{"formula": "PtSnSe₄", "case": "2D sheet, -1% biaxial strain in its plane", "xc": "GGA-PBEsol", "ionization potential [eV]": 5.36}
{"formula": "As₄Se₄BrClI₂", "case": "2D sheet, +2.25% uniaxial strain along a shortest lattice vector, other dimensions held", "xc": "GGA-PBEsol", "ionization potential [eV]": 5.42}
{"formula": "ZrHfSiGeTe₈", "case": "2D sheet, +1% uniaxial strain along a shortest lattice vector", "xc": "GGA-PBE", "ionization potential [eV]": 4.80}
{"formula": "MoS₃ (molybdenum(VI) sulfide)", "case": "2D sheet", "xc": "LDA", "ionization potential [eV]": 6.27}
{"formula": "ScSbSe₂Te", "case": "2D sheet", "xc": "revPBE", "remark": "doubtful", "ionization potential [eV]": 4.73}
{"formula": "Sb₂S₃ (diantimony trisulfide)", "case": "2D sheet", "xc": "r2SCAN+D4", "ionization potential [eV]": 6.31}
{"formula": "CoBr2", "case": "sheet", "xc": "GGA-PBE", "ionization potential [eV]": 5.76}
{"formula": "Ti₂N₂ClBr", "case": "2D sheet", "xc": "HSE", "remark": "doubtful", "ionization potential [eV]": 7.27}